First-principles data

1. Fr₂TaOCl₅ [No. 107], (100) slab, film thickness 14.2 Å: SOGGA (remark: doubtful: it includes the strain energy of another functional's geometry) surface formation energy 0.1 J/m²
2. CaAg₂Cu₉ [No. 12], neutral Cu-site vacancy (site 2 of 3), supercell of 36 atoms: PBEsol density of states N(E) averaged over approximately EF ± 0.4 eV 0.323 states/eV per atom
3. TlCdFBr2 [P21/m]: rev-vdW-DF2 atomic volume 27 A^3/atom
4. CsBrF₆ (cesium hexafluorobromate) [No. 166]: HSE06 lattice parameter along the a axis 8.110 Å, lattice parameter c 8.174 Å, mass density 3.496 g cm⁻³, mean nearest-neighbour (NN) spacing 2.029 Å, average distance d_avg from Cs to the 12 nearest atoms 3.268 Å
5. CdSnZn2Te4 [I-4], In substituting for Cd, 1 in 4: PBEsol (remark: doubtful) total spin moment ms of the cell 0.499 μ_B, highest spin magnetic moment among all atomic sites 0.115 μ_B
6. CN [Pnnm], B substituting for C, 1 in 16: PET-OMat-S (machine-learned potential) ΔE_sub -2.7 eV
7. BaPd₂Al₉ [No. 191], substitutional Pt on the Pd site, 1-in-4 replacement: r2SCAN lattice parameter along the a axis 8.144 Å, lattice parameter c 4.072 Å, average distance from the impurity site to the 3 nearest atoms 2.365 Å, ΔV_atom/V_atom 0.184 %
8. SiS (silicon monosulfide) [No. 36]: LDA density of states N(E) averaged over approximately EF ± 0.4 eV 0.056 states/eV per atom
9. BeZnGe₂As₄ [No. 82], (100) slab, film thickness 11.0 Å: HISS calculated band gap 1.5 eV
10. Sc₄FeCo₃ [No. 139], (100) slab, film thickness 10.8 Å: r2SCAN+rVV10 density of states N(E) averaged over approximately EF ± 0.2 eV 0.636 states/eV per atom, electron spin polarization in an energy window around EF -29.12 %, highest spin magnetic moment among all atomic sites 2.647 μ_B
11. Ta₅Pd [No. 123]: PBEsol (remark: without LO-TO splitting) highest optical phonon frequency at Γ 175 cm⁻¹
12. Tl3OAt [P63/mmc], neutral H interstitial, 30-atom cell: SOGGA11 total spin moment ms of the cell 1 μ_B
13. Sc2AgAl2 [P4/mbm], Cd substituting for Ag, 1 in 6: PBEsol ΔE_sub 0.0 eV
14. Ca₄Mg₄Si₃Ge [No. 107]: r2SCAN calculated band gap 0.3 eV
15. Ti₂SnO₆ [No. 162], (101̄0) slab, film thickness 13.0 Å: HSE06 calculated minimum vertical band gap 3.604 eV
16. LiNbO3-type zinc metastannate: PET-MAD-S 1.6 (machine-learned potential) elastic constant C44 77.04 GPa, Hill-averaged Poisson ratio 0.307, polycrystalline longitudinal sound velocity 6.622 km/s, polycrystalline transverse sound velocity 3.495 km/s, Debye temperature from elastic wave velocities 519.0 K
17. Nb₂Co₃Ir₃ [No. 69]: PBEsol ΔHf -0.4 eV/atom
18. ScIn₂N₃ [No. 71], (010) slab, film thickness 9.3 Å: PBEsol surface formation energy 0.9 J/m²
19. ScZrSi [No. 129], (100) slab, film thickness 12.0 Å: PBEsol work function φ 3.4 eV
20. B₃P₂Sb [No. 156], substitutional Te on the P site (site 4 of 4), 1-in-16 replacement: LDA (remark: doubtful: it includes the strain energy of another functional's geometry) ΔE_sub 2.9 eV
21. Pd₃Ag₅ [No. 65], substitutional In on the Ag site (site 2 of 3), 1-in-20 replacement: PET-OMAD-S (machine-learned potential) ΔE_sub -1.4 eV
22. In₄AsSb₃ [No. 156], neutral antisite In on the Sb sublattice (site 1 of 3), supercell of 32 atoms: HSE06 density of states N(E) averaged over approximately EF ± 0.4 eV 0.132 states/eV per atom
23. Mg₃Ag₄Al [No. 166], neutral antisite Mg on the Ag sublattice (8-fold site), supercell of 32 atoms: SOGGA density of states N(E) averaged over approximately EF ± 0.4 eV 0.257 states/eV per atom
24. Co₅Se₈ [No. 216], (001) slab, film thickness 4.8 Å: r2SCAN+rVV10 calculated band gap 0.0 eV
25. HfGeO₄ (hafnium germanate) [No. 125]: PBEsol (remark: doubtful: two programs disagree under PBEsol) 193 nm refractive index 2.877, extinction coefficient k at 193 nm 0.831
26. Hf3ZnO [Cmcm], In substituting for Zn, 1 in 6: HSE12 density of states N(E) averaged over approximately EF ± 0.4 eV 0.346 states/eV per atom
27. AuCu₂NiSn₂ [No. 12], (100) slab, film thickness 19.5 Å: r2SCAN density of states N(E) averaged over approximately EF ± 0.2 eV 0.380 states/eV per atom
28. SrRu₂O₆ [No. 162], substitutional F on the O site, 1-in-18 replacement: r2SCAN (remark: doubtful) highest spin magnetic moment among all atomic sites 1.600 μ_B
29. LaPo (lanthanum polonide) [No. 225]: TM density of states N(E) averaged over approximately EF ± 0.4 eV 0.689 states/eV per atom
30. ZrTa2Si2 [P4/mbm], (100) surface, 10.3 Å film: SOGGA density of states N(E) averaged over approximately EF ± 0.2 eV 0.734 states/eV per atom
31. Au₆Zn₈Ga [No. 148], (0001) slab, film thickness 10.7 Å: GAM (remark: doubtful: it includes the strain energy of another functional's geometry) surface formation energy 0.6 J/m²
32. YNbN₂ [No. 62], (010) slab, film thickness 4.9 Å: LDA density of states N(E) averaged over approximately EF ± 0.2 eV 0.616 states/eV per atom